Simulation summary

NiCu2Zn in P4/mmm by PBEsol, quasi-harmonic to first order → mean linear thermal expansion at 300 K by PBEsol 13.7 10⁻⁶/K, mean linear thermal expansion from 300 to 1000 K by PBEsol 14.4 10⁻⁶/K, mean Grüneisen parameter at 300 K by PBEsol 2.00, thermal pressure coefficient at 300 K by PBEsol 6.83 MPa/K
rhombohedral GeTe by PBEsol, quasi-harmonic to first order → mean linear thermal expansion at 300 K by PBEsol 12.5 10⁻⁶/K, mean Grüneisen parameter at 300 K by PBEsol 1.02, thermal pressure coefficient at 300 K by PBEsol 1.58 MPa/K, thermal expansion along a at 300 K by PBEsol 19.1 10⁻⁶/K, thermal expansion along b at 300 K by PBEsol 19.1 10⁻⁶/K, thermal expansion along c at 300 K by PBEsol -0.6 10⁻⁶/K [expt.: linear thermal expansion coefficient = 23 10⁻⁶/K (298 K)]
Nd2NiMnO6 in P2_1/c by PBEsol, quasi-harmonic to first order → mean linear thermal expansion at 300 K by PBEsol 6.8 10⁻⁶/K, mean linear thermal expansion from 300 to 1000 K by PBEsol 8.3 10⁻⁶/K, mean Grüneisen parameter at 300 K by PBEsol 1.19, thermal pressure coefficient at 300 K by PBEsol 3.54 MPa/K
MnSn2 in I4/mcm by PBEsol, quasi-harmonic to first order (remark: relaxed again to a volume 10% smaller than its try's) → mean linear thermal expansion at 300 K by PBEsol 17.4 10⁻⁶/K, mean linear thermal expansion from 300 to 1000 K by PBEsol 17.6 10⁻⁶/K, mean Grüneisen parameter at 300 K by PBEsol 1.86, thermal pressure coefficient at 300 K by PBEsol 3.94 MPa/K